Computed values

Q: What does PET-OMat-S (machine-learned potential) give for Ag1 Cu2 Ga1 S4 (space group I-42m)?
A: The formation energy from the elements is -0.3 eV per atom.

Q: What does SCAN give for O6 Pb2 Sn1 (space group C2/m) (remark: doubtful: it includes the strain energy of another functional's geometry)?
A: The formation energy from the elements is -1.3 eV per atom.

Q: What does DFT (r2SCAN) give for Ga1 Pd1 Pt2 (space group Fmmm)?
A: The formation energy from the elements is -0.5 eV per atom.

Task: estimate the DFT-PBEsol result for In2 Sc3 Ti3 (space group Amm2).
Answer: formation energy from the elements -0.2 eV per atom